beta-quartz silica, +0.5% uniaxial strain along [1-100]; PBE+D3(BJ); electron band mass 0.53 mₑ; vs observed: SiO2 (amorphous): electron mass 0.5 m_e (film, tunnelling effective mass, thermally grown thin oxide, Fowler-Nordheim tunnelling)
Ga$_2$BP$_3$ (space group Imm2, no. 44); WC; electron band mass 0.33 mₑ
Cd$_4$Zn$_2$SSe$_5$ (space group P3m1, no. 156), -1.5% biaxial strain in the (0001) plane; LDA; electron band mass 0.05 mₑ
spinel Y$_2$CdS$_4$, +3% biaxial strain in the (001) plane; r2SCAN; electron band mass 0.26 mₑ
HgZn$_4$Se$_4$Te (space group Imm2, no. 44), +1.2% biaxial strain in the (001) plane; r2SCAN; electron band mass 0.08 mₑ
InAlO3 (space group R3m), -2% biaxial strain in the (11-20) plane; PBEsol; electron band mass 0.27 mₑ
MgCdZn$_2$O$_4$ (space group Cm, no. 8), -1% biaxial strain in the (001) plane; PBE+D4; electron band mass 0.16 mₑ
Cs3Bi2Br9 (space group P-3m1), +3% uniaxial strain along [1-100]; PBEsol; electron band mass 0.38 mₑ
ScIn4GaN6 (space group C2/m), -1.6% biaxial strain in the (001) plane; PBEsol; electron band mass 0.12 mₑ
SnGeSi2O8 (space group Imm2); PBEsol; electron band mass 0.30 mₑ
potassium hexabromotellurate (K$_2$TeBr$_6$) (space group Fm-3m, no. 225), at 2 GPa; PBE; electron band mass 0.33 mₑ
cubic double perovskite BYNO, -0.75% biaxial strain in the (001) plane; PBE (remark: doubtful); electron band mass 0.67 mₑ
K$_2$ZnC$_2$O$_6$ (space group R-3m, no. 166); LDA+U; electron band mass 0.78 mₑ
Al$_7$GaAs$_8$ (space group Pm, no. 6); LDA (remark: doubtful); electron band mass 0.33 mₑ
ScYN$_2$ (space group C2/m, no. 12); LAK (remark: doubtful); electron band mass 0.23 mₑ
CdZn4S4Se (space group R3m); PBE; electron band mass 0.15 mₑ
Al2GaInN4 (space group P-42m); r²SCAN+D3(BJ); electron band mass 0.23 mₑ
Sc$_2$Ge$_2$Se$_5$ (space group P-3m1, no. 164); PBE; electron band mass 0.25 mₑ
brownmillerite Sr$_2$In$_2$O$_5$; PBEsol; electron band mass 0.29 mₑ
Nb$_2$SnO$_6$ (space group P-3m1, no. 164), at 4 GPa; GLLB-SC (remark: doubtful); electron band mass 1.65 mₑ
HZO (HfZrO$_4$) (space group Pc, no. 7); LDA; electron band mass 1.90 mₑ
chromium vanadate-III; PBE; electron band mass 1.97 mₑ
Sr$_2$ZrTiO$_6$ (space group P4/mbm, no. 127); PBEsol; electron band mass 0.64 mₑ
Li$_6$S$_2$ClI (space group P4/mmm, no. 123); PBE+D3(BJ) (remark: doubtful); electron band mass 0.37 mₑ